{"compound": "gaseous FeBr2(CO)2", "system": "name: dibromodicarbonyliron", "method": "ωB97X-D3(BJ)", "zero-point energy correction [eV]": 0.434, "lowest normal-mode frequency (harmonic) [cm-1]": 35, "harmonic wavenumber of the highest-frequency mode [cm-1]": 2283}
{"compound": "gaseous AsO2H", "system": "name: hydridodioxoarsenic", "method": "ωB97X-D3(BJ)", "zero-point energy correction [eV]": 0.375}
{"compound": "gaseous Se(NMe2)⁻", "system": "singlet, anion of: (dimethylamido)selenium", "method": "ωB97X-D3(BJ)", "zero-point energy correction [eV]": 2.221}
{"compound": "gaseous AsOI", "system": "name: iodooxoarsenic", "method": "ωB97X-D3(BJ)", "zero-point energy correction [eV]": 0.095}
{"compound": "gaseous PMe2(NHtBu)⁺", "system": "doublet, cation of: (tert-butylamino)dimethylphosphine", "method": "ωB97X-D3(BJ)", "zero-point energy correction [eV]": 5.884}
{"compound": "gaseous HCOF", "system": "name: formyl fluoride", "method": "ωB97X-D3(BJ)", "zero-point energy correction [eV]": 0.572}
{"compound": "gaseous MoCl3⁺", "system": "triplet, cation of: molybdenum trichloride", "method": "ωB97X-D3(BJ)", "zero-point energy correction [eV]": 0.103}
{"compound": "gaseous CClI⁺", "system": "doublet, cation of: chloroiodomethylene", "method": "ωB97X-D3(BJ)", "zero-point energy correction [eV]": 0.121}
{"compound": "gaseous Ge(OEt)2⁺", "system": "doublet, rearranged, cation of: diethoxogermanium", "method": "ωB97X-D3(BJ)", "zero-point energy correction [eV]": 3.779}
{"compound": "gaseous GeFI3⁻", "system": "doublet, anion of: fluorotriiodogermane", "method": "ωB97X-D3(BJ)", "zero-point energy correction [eV]": 0.101, "lowest normal-mode frequency (harmonic) [cm-1]": 17, "harmonic wavenumber of the highest-frequency mode [cm-1]": 636}
{"compound": "gaseous Si(CH2Ph)F3", "system": "name: (benzyl)trifluorosilane", "method": "ωB97X-D3(BJ)", "zero-point energy correction [eV]": 3.534}
{"compound": "gaseous TiCp2Me2⁻", "system": "doublet, anion of: bis(cyclopentadienyl)dimethyltitanium", "method": "ωB97X-D3(BJ)", "zero-point energy correction [eV]": 6.512}
{"compound": "gaseous SnOI⁻", "system": "singlet, anion of: iodooxotin", "method": "ωB97X-D3(BJ)", "zero-point energy correction [eV]": 0.068}
{"compound": "gaseous AlCl2(OSiH3)⁺", "system": "doublet, cation of: dichloro(siloxo)aluminium", "method": "ωB97X-D3(BJ)", "zero-point energy correction [eV]": 0.794, "lowest normal-mode frequency (harmonic) [cm-1]": 48, "harmonic wavenumber of the highest-frequency mode [cm-1]": 2346}
{"compound": "gaseous CrF⁻", "system": "quintet, anion of: chromium monofluoride", "method": "ωB97X-D3(BJ)", "zero-point energy correction [eV]": 0.033, "ω_harm [cm-1]": 540}
{"compound": "gaseous ZrF2(OH)2", "system": "name: difluorodihydroxozirconium", "method": "ωB97X-D3(BJ)", "zero-point energy correction [eV]": 0.783, "lowest normal-mode frequency (harmonic) [cm-1]": 163, "harmonic wavenumber of the highest-frequency mode [cm-1]": 4018}
{"compound": "gaseous FeBr2(CO)⁺", "system": "sextet, cation of: dibromo(carbonyl)iron", "method": "ωB97X-D3(BJ)", "zero-point energy correction [eV]": 0.250, "lowest normal-mode frequency (harmonic) [cm-1]": 31, "harmonic wavenumber of the highest-frequency mode [cm-1]": 2366}
{"compound": "gaseous Zn(MeCp)⁻", "system": "singlet, rearranged, anion of: (methylcyclopentadienyl)zinc", "method": "ωB97X-D3(BJ)", "zero-point energy correction [eV]": 2.974}
{"compound": "gaseous In(vinyl)2", "system": "name: divinylindium", "method": "ωB97X-D3(BJ)", "zero-point energy correction [eV]": 2.256}
{"compound": "gaseous PdBr", "system": "name: palladium monobromide", "method": "ωB97X-D3(BJ)", "zero-point energy correction [eV]": 0.016, "ω_harm [cm-1]": 263}
{"compound": "gaseous InF2Br", "system": "name: bromodifluoroindium", "method": "ωB97X-D3(BJ)", "zero-point energy correction [eV]": 0.117}
{"compound": "gaseous GaCl2(AsH3)", "system": "name: (arsine)dichlorogallium", "method": "ωB97X-D3(BJ)", "zero-point energy correction [eV]": 0.733, "lowest normal-mode frequency (harmonic) [cm-1]": 45, "harmonic wavenumber of the highest-frequency mode [cm-1]": 2349}
{"compound": "gaseous n-C3F7I⁻", "system": "doublet, anion of: heptafluoro-1-iodopropane", "method": "ωB97X-D3(BJ)", "zero-point energy correction [eV]": 0.998}
{"compound": "gaseous B(OH)2⁻", "system": "singlet, anion of: dihydroxoboron", "method": "ωB97X-D3(BJ)", "zero-point energy correction [eV]": 0.841, "lowest normal-mode frequency (harmonic) [cm-1]": 475, "harmonic wavenumber of the highest-frequency mode [cm-1]": 3942}
{"compound": "gaseous MgH(OiPr)⁺", "system": "doublet, cation of: hydrido(isopropoxo)magnesium", "method": "ωB97X-D3(BJ)", "zero-point energy correction [eV]": 2.731}
{"compound": "gaseous BeCl⁻", "system": "singlet, anion of: beryllium monochloride", "method": "ωB97X-D3(BJ)", "zero-point energy correction [eV]": 0.034, "ω_harm [cm-1]": 553}
{"compound": "gaseous Ru(C2Me2)(CO)3⁺", "system": "doublet, cation of: (2-butyne)tricarbonylruthenium", "method": "ωB97X-D3(BJ)", "zero-point energy correction [eV]": 3.027}
{"compound": "gaseous Co(OMe)2", "system": "name: dimethoxocobalt", "method": "ωB97X-D3(BJ)", "zero-point energy correction [eV]": 2.249}
{"compound": "gaseous GaEtCl2", "system": "name: dichloro(ethyl)gallium", "method": "ωB97X-D3(BJ)", "zero-point energy correction [eV]": 1.853}
{"compound": "gaseous BH3(PH3)", "system": "name: trihydrido(phosphine)boron", "method": "ωB97X-D3(BJ)", "zero-point energy correction [eV]": 1.560, "lowest normal-mode frequency (harmonic) [cm-1]": 243, "harmonic wavenumber of the highest-frequency mode [cm-1]": 2548}
{"compound": "gaseous Rh(iPr-amd)⁻", "system": "quartet, anion of: (N,N'-diisopropylacetamidinato)rhodium", "method": "ωB97X-D3(BJ)", "remark": "a ground state's spin is unsure", "zero-point energy correction [eV]": 6.615}
{"compound": "gaseous RhMeF⁺", "system": "triplet, cation of: fluoro(methyl)rhodium", "method": "ωB97X-D3(BJ)", "zero-point energy correction [eV]": 1.009, "lowest normal-mode frequency (harmonic) [cm-1]": 127, "harmonic wavenumber of the highest-frequency mode [cm-1]": 3214}